Calculated properties

We ran rev-vdW-DF2 on a substitutional Pt impurity at a lattice site 5.2 Å beneath the (111) surface of Mo and found that its perpendicular height of platinum measured from the outermost atoms of the clean surface is -5.15 Å, its off-center displacement of Pt is 0.04 Å, its shortest Pt–Mo distance is 2.68 Å, its Bader charge on Pt is -1.23 e and its largest atomic displacement in the host lattice is 0.07 Å.
We ran B2GP-PLYP-D3(BJ)//ωB97X-D3(BJ) on the gas-phase dissociative electron attachment e⁻ + SnH3Me → SnH2Me⁻ + H (remark: not checked against measurements) and found that its thermochemical threshold Eth(0 K) is 1.48 eV.